Computed values

r2SCAN gives the (11-20) surface of Hf3N (P6322) (8.3-Å-thick slab) a mean distance to the closest neighbouring atom of 2.170 Å, a film thickness measured between the outermost atomic centers of 7.048 Å and a separation of the closest pair of atoms of 2.056 Å. r2SCAN predicts that the (1 1 0) surface of Cu2LaF6 (C2/m) (3.7-Å-thick slab) has a mean distance to the closest neighbouring atom of 2.015 Å, a film thickness measured between the outermost atomic centers of 2.640 Å and a separation of the closest pair of atoms of 1.950 Å. PBEsol gives the (1 0 0) surface of α-WNbLiO6 (4.7-Å-thick slab) a mean distance to the closest neighbouring atom of 1.806 Å, a film thickness measured between the outermost atomic centers of 5.038 Å and a separation of the closest pair of atoms of 1.753 Å. HSE06 gives the (11-20) surface of InCaCsBr6 (P312) (3.6-Å-thick slab) a mean distance to the closest neighbouring atom of 2.682 Å, a film thickness measured between the outermost atomic centers of 3.586 Å and a separation of the closest pair of atoms of 2.489 Å.